Crystal & Symmetry & Case & Functional & Remark & Result & experiment \\
\hline
wurtzite-stannite CZTS & - & Ta(Sn) center, 1 in every 4 substituted & GAM & - & calculated widest gap in the density of states around EF 0.860 eV; calculated electronic gap between occupied and empty levels 0.000 eV & - \\
Ruddlesden–Popper Ba3Sn2O7 & - & Ta(Sn) center, 1 in every 4 substituted & r²SCAN+rVV10 & - & calculated widest gap in the density of states around EF 2.702 eV; calculated electronic gap between occupied and empty levels 0.000 eV & - \\
monoclinic Pb5S2SeTe2 & #12 & Va(Te)× center, 30-atom supercell & hybrid DFT (HSE06) & - & calculated widest gap in the density of states around EF 0.569 eV; calculated electronic gap between occupied and empty levels 0.526 eV & - \\
trigonal In3Ga3Se5Te & #156 & - & HSE06+D3(BJ) & - & calculated widest gap in the density of states around EF 1.085 eV; calculated electronic gap between occupied and empty levels 1.085 eV & - \\
monoclinic Ga3AlSeTe5 & #8 & Bi(Te) center (site 2 of 5), 1 in every 15 substituted & r²SCAN+D4 & - & calculated widest gap in the density of states around EF 1.046 eV; calculated electronic gap between occupied and empty levels 0.000 eV & - \\
rhombohedral In3GaAl3N7 & #160 & In(i)× center, 42-atom supercell & hybrid DFT (HSE06) & doubtful: the moment doesn't fit the electron count, so bands are partly filled on this k-mesh & calculated widest gap in the density of states around EF 0.332 eV; calculated electronic gap between occupied and empty levels 0.000 eV & - \\
triclinic Ga3Al3PAs5 & #1 & - & hybrid DFT (HSE06) & - & calculated widest gap in the density of states around EF 2.014 eV; calculated electronic gap between occupied and empty levels 2.014 eV & - \\
triclinic Si6CGe5 & #1 & Va(Si)× center (site 2 of 3), 36-atom supercell & hybrid DFT (HSE06) & - & calculated widest gap in the density of states around EF 0.228 eV; calculated electronic gap between occupied and empty levels 0.000 eV & - \\
triclinic InGa3AlP5 & #1 & - & hybrid DFT (HSE06) & - & calculated widest gap in the density of states around EF 2.126 eV; calculated electronic gap between occupied and empty levels 2.126 eV & - \\
orthorhombic Fr2PdSe2 & #71 & As(Se) center, 1 in every 14 substituted & hybrid DFT (HSE06) & - & calculated widest gap in the density of states around EF 0.899 eV; calculated electronic gap between occupied and empty levels 0.899 eV; net μ_spin per cell 1 μB; maximum spin magnetic moment on a single atom 0.357 μB & - \\
trigonal SnGe2Se2Te & #156 & Bi(Ge) center (site 2 of 4), 1 in every 12 substituted & DFT (LDA) & doubtful: the k-points may have missed a band edge, or a crossing of bands & calculated widest gap in the density of states around EF 0.219 eV & - \\
triclinic scandium(III) telluride (Sc2Te3) & #2 & Bi(Te) center (4-fold site), 1 in every 18 substituted & DFT (r2SCAN) & - & calculated widest gap in the density of states around EF 0.306 eV; calculated electronic gap between occupied and empty levels 0.000 eV & - \\
Sc2GaAl2N5 & R-3m & C substituting for N (next to 3 Ga and 3 Sc), 5% C & hybrid DFT (HSE06) & doubtful: the cell isn't fully relaxed & calculated widest gap in the density of states around EF 1.992 eV; calculated electronic gap between occupied and empty levels 0.000 eV & - \\
Cs2MgSnTe4 & I-42m & Rb substituting for Cs, 1 in 8 & hybrid DFT (HSE06) & - & calculated widest gap in the density of states around EF 2.006 eV; calculated electronic gap between occupied and empty levels 2.006 eV & - \\
orthorhombic Al3BP3As & #25 & - & hybrid DFT (HSE06) & - & calculated widest gap in the density of states around EF 1.336 eV; calculated electronic gap between occupied and empty levels 1.336 eV & - \\
HgS & Pmn21 & Ga substituting for Hg (4-fold site), 1 in 12 & HSE06+D3(BJ) & - & calculated widest gap in the density of states around EF 0.386 eV; calculated electronic gap between occupied and empty levels 0.000 eV & undoped HgS (red HgS, P3121): band gap 2.1 eV \\